First-principles data

## CsSb2F7 (C2/c), (11-1)-oriented surface, terminated by F over F, from the bulk band edges
DFT-r2SCAN results
ionization energy: 7.05 eV

## BiGdO3 (Cm), (010)-oriented surface, terminated by Gd over 2 O, from the bulk band edges
DFT-r2SCAN results
ionization energy: 4.39 eV

## HgRb6Se4 (P63mc), (11-20)-oriented surface, terminated by Rb over RbSe, from the bulk band edges
DFT-HSE06 results
ionization energy: 3.22 eV

## luzonite-type In0.25Ga0.75P, (100)-oriented surface, terminated by half a plane of Ga over 2 P, from the bulk band edges
DFT-HSE06 results
ionization energy: 5.32 eV

## YMoB4 (Pbam), (211) surface, ending in YMoB4 over YMoB4, from the bulk band edges
DFT-HSE06 results
ionization energy: 4.36 eV

## ZnGeAsP (I212121), (110)-oriented surface, terminated by ZnGeAs2 over ZnGeP2, from the bulk band edges
DFT-HSE06 results
ionization energy: 5.42 eV

## topaz-type Al2GeO4F2, (010)-oriented surface, terminated by F over AlO, from the bulk band edges
DFT-HSE06 results
ionization energy: 10.90 eV

## indium gallium zinc oxide (Cmcm), (110)-oriented surface, terminated by ZnGa over O, from the bulk band edges
DFT-r2SCAN results
ionization energy: 6.46 eV

## Mg4Se3S (Pmn21), (010) surface, ending in Mg2Se2 over Mg2SeS, from the bulk band edges
DFT-HSE06 results
ionization energy: 6.97 eV

## litidionite (CuNaKSi4O10), (001)-oriented surface, terminated by 2 O over NaCu, from the bulk band edges
DFT-HSE06 results
ionization energy: 7.82 eV

## Sr2SnS5 (P21212), (010) surface, ending in S over SrS, from the bulk band edges
DFT-HSE06 results
ionization energy: 5.96 eV

## ordered Mg0.5Cd0.5S (P-4m2), (001)-oriented surface, terminated by half a plane of Cd over S and Mg, from the bulk band edges
DFT-HSE06 results
ionization energy: 6.39 eV

## ordered In0.125Al0.875N (Cm), (001)-oriented surface, terminated by Al2N over N, from the bulk band edges
DFT-r2SCAN results
ionization energy: 6.27 eV

## In2Ti2O7 (C2/m), (111) surface, ending in O over O and In, from the bulk band edges
DFT-r2SCAN results
ionization energy: 7.20 eV

## PdBaF4 (I4/mcm), (112)-oriented surface, terminated by F over 2 F, from the bulk band edges
DFT-HSE06 results
ionization energy: 7.64 eV

## orthorhombic LaGaO3 (Pnma), (001) surface, ending in 2 O over O, from the bulk band edges
DFT-HSE06 results
ionization energy: 7.21 eV

## GdP5 (P21/m), (010)-oriented surface, terminated by GdP over P, from the bulk band edges
DFT-HSE06 results
ionization energy: 4.59 eV

## HfBa4As4 (P42/nmc), (210)-oriented surface, terminated by Ba (out of BaAs) over As (out of BaAs), Ba (out of BaAs), As (out of BaAs), Ba (out of BaAs), Hf, As (out of BaAs) and BaAs, from the bulk band edges
DFT-HSE06 results
ionization energy: 3.17 eV

## WMoF6 (R-3), (01-12) surface, ending in 2 F over 2 F and WMo, from the bulk band edges
r2SCAN+U results
ionization energy: 8.28 eV

## PtBa2O3 (Immm), (110)-oriented surface, terminated by O over Ba2PtO2, from the bulk band edges
DFT-HSE06 results
ionization energy: 4.46 eV

## SrSe2F10 (C2/c), (111)-oriented surface, terminated by F over half a plane of F, F (out of SeF2), half a plane of F, half a plane of F, SeF (out of SeF2), half a plane of F, Se and Sr, from the bulk band edges
r2SCAN+rVV10 results
ionization energy: 9.38 eV

## AgCuAl2O4 (P-6m2), (10-10) surface, ending in CuO2 over 2 Al, from the bulk band edges
DFT-HSE06 results
ionization energy: 5.79 eV

## stannite HgCu2GeS4 (I-42m), (110)-oriented surface, terminated by half a plane of Cu over S, from the bulk band edges
DFT-r2SCAN results
ionization energy: 5.49 eV

## NiSr4O6 (R-3c), (01-12)-oriented surface, terminated by half a plane of Sr over O, from the bulk band edges
DFT-HSE06 results
ionization energy: 3.02 eV

## Sr3Cu3P4O16 (C2/c), (10-1)-oriented surface, terminated by SrO over O, P, O, O, Cu, O, PO, O, O, SrCu, O, O, PO, O, Cu, O, O, P, O, SrO, SrO, O, P, O, O, Cu, O and O, from the bulk band edges
DFT-HSE06 results
ionization energy: 6.05 eV

## RhCoSr2O5 (Cmc21), (010)-oriented surface, terminated by half a plane of O over Co, from the bulk band edges
r2SCAN+U results
ionization energy: 4.65 eV

## strontium bromide (Pnma), (100)-oriented surface, terminated by Br over Br and Sr, from the bulk band edges
r2SCAN+rVV10 results
ionization energy: 7.05 eV

## Mg3Nb2O8 (Cmce), (110) surface, ending in O over half a plane of O and MgNbO, from the bulk band edges
DFT-r2SCAN results
ionization energy: 8.41 eV

## SnSrBa2Se4 (P2/m), (111)-oriented surface, terminated by SnSrBa2Se4 over SnSrBa2Se4, from the bulk band edges
DFT-HSE06 results
ionization energy: 4.28 eV

## Y3Gd5O12 (I212121), (011)-oriented surface, terminated by GdO2 over Y2O2, from the bulk band edges
DFT-r2SCAN results
ionization energy: 5.05 eV

## Be2Ge2AsP3 (C2), (11-1) surface, ending in P over BeGe, from the bulk band edges
DFT-r2SCAN results
ionization energy: 5.48 eV

## BiMnO5P (P21/c), (10-1)-oriented surface, terminated by O over O, O and BiMn, from the bulk band edges
r2SCAN+U results
ionization energy: 5.53 eV